Computed values

4H-CSi, substitutional Au on the Si site (Au_Si), 4H polytype, charge 0, spin 3/2, on the hexagonal site of Si, about C3v symmetry, nucleus: C with 4 Si at 1.87 to 1.89 Å, 4.77 Å from the atom with the most spin, mean of 6 alike by hybrid DFT (HSE06) -> principal ¹³C hyperfine value (smallest in size) 3.11 MHz, principal ¹³C hyperfine value (middle in size) 3.21 MHz, principal ¹³C hyperfine value (largest in size) 7.78 MHz, core-polarization part of the isotropic ¹³C hyperfine coupling -1.56 MHz
C (Fd-3m), substitutional S complexed with a C interstitial (S_C–C_i), charge +1, spin 1/2, about C1 symmetry, nucleus: C with 3 C at 1.33 to 1.47 Å and 1 S at 1.73 Å, part of the defect, 1.33 Å from the atom with the most spin by hybrid DFT (HSE06) -> principal ¹³C hyperfine value (smallest in size) -23.8 MHz, principal ¹³C hyperfine value (middle in size) -25.6 MHz, principal ¹³C hyperfine value (largest in size) -32.7 MHz, core-polarization part of the isotropic ¹³C hyperfine coupling 2.08 MHz